First-principles data

orthorhombic TiCaN2 [Pmmn, No. 59], (100) slab, 3.6-Å-thick slab | LDA | EA 1.9 eV
CoC4N2H4Cl2, sheet | HISS | EA 3.7 eV
rhombohedral ZnCd4S4Se [R3m, No. 160], (11-20) slab, 6.1-Å-thick slab | r²SCAN+D4 | EA 3.9 eV
monoclinic Pb5S2I6 [C2/m, No. 12], 2D form, 2 layers thick | HSE06 | EA 3.8 eV
HgZnS2 [R3m], (11-20) surface, 4.0 Å film | r2SCAN | EA 3.9 eV
monoclinic Sn2SrCs2S4 [C2/m, No. 12], (110) slab, 7.9-Å-thick slab | r2SCAN | EA 2.5 eV
monoclinic AsP [C2/m, No. 12], 2D form, 2 layers thick | r²SCAN+D3(BJ) | EA 4.2 eV
orthorhombic La2Sr2O5 [Cmce, No. 64], (001) slab, 13.6-Å-thick slab | SOGGA | EA 1.3 eV
CaCO3-IIIb [P-1, No. 2], (001) slab, 12.4-Å-thick slab | LDA | EA 1.8 eV
monoclinic BiAgBaS3 [P2_1/m, No. 11], (100) slab, 8.2-Å-thick slab | rev-vdW-DF2 | EA 4.8 eV
trigonal Ga2PSb [P3m1, No. 156], (11-20) slab, 10.2-Å-thick slab | LDA | EA 4.2 eV
tetragonal SnCdNa2S4 [I-4, No. 82], (100) slab, 16.1-Å-thick slab | PBEsol | EA 4.2 eV